When an O atom (bonded to 3 In and 1 Zn; 3.56 Å from the defect) (the higher in shift of 2 such) at interstitial H (charge -1; as H on metal; nearest metals In at 1.7 Å, Ga at 1.9 Å, Ga at 2.9 Å, In at 3.4 Å and In at 3.5 Å) in amorphous-phase InGaZnO$_{4}$ is calculated with DFT-r2SCAN (remark: not checked against measurements; a learned potential made the glass; usually not the lowest form at this charge; without the cell's charged background, about 0.2 eV higher per unit of positive charge; with the core hole its sign may differ), the initial-state O 1s binding-energy shift (relative to its element's mean in the defect-free film) is 0.21 eV and the initial-state O 1s binding-energy shift (relative to the same atom without the defect) is 0.09 eV.